Calculated properties

| compound | symmetry | functional | result |
|---|---|---|---|
| triclinic Cs4Ga2Se5 | P-1 | r2SCAN+rVV10 | gap slope with pressure 20.7 meV/GPa; calculated gap slope with log volume -0.29 eV; calculated least direct gap slope with log volume -0.19 eV; hydrostatic bulk modulus 14.2 GPa |
| B2 LuCd | - | r2SCAN | mean Bader basin volume (Lu) 17.7 Å³; mean Bader basin volume (Cd) 30.6 Å³ |
| orthorhombic Ba7SbSe5 | Cmcm | r2SCAN+rVV10 | electrons per atom (filled shells, Ba 5p) 6.0; band centre from the Fermi level (filled shells, Ba 5p) -14.33 eV; electrons per atom (filled shells, Sb 5s) 1.8; band centre from the Fermi level (filled shells, Sb 5s) -8.49 eV; electrons per atom (filled shells, Sb 5p) 5.0; band centre from the Fermi level (filled shells, Sb 5p) -1.69 eV |
| tetragonal BaPdIn3 | I4mm | r2SCAN | field gradient Vzz (Ba) 5.12 ×10²¹ V/m²; field gradient's asymmetry (Ba) 0.00; quadrupole coupling size (Ba) 29.2 MHz; highest NQR line (Ba) 14.6 MHz; field gradient Vzz (Pd) -0.82 ×10²¹ V/m²; field gradient's asymmetry (Pd) 0.00 |
| hexagonal PtAg15 | P-6m2 | r2SCAN | states at the Fermi level 0.28 per eV per atom |
| Sc5Zr | Amm2 | r2SCAN | shear modulus 36.2 GPa; Young's modulus 90.9 GPa; Poisson ratio 0.25; density 3.57 g/cm³; hydrostatic bulk modulus 61.5 GPa; universal anisotropy index 0.04 |
| tetragonal TaSiSe | P4/nmm | r2SCAN+rVV10 | field gradient Vzz (Se) -1.19 ×10²¹ V/m²; field gradient's asymmetry (Se) 0.00 |
| tetragonal SrPd2SiAs | I4mm | r2SCAN | electrons per atom (filled shells, As 4p) 4.0; band centre from the Fermi level (filled shells, As 4p) -3.43 eV |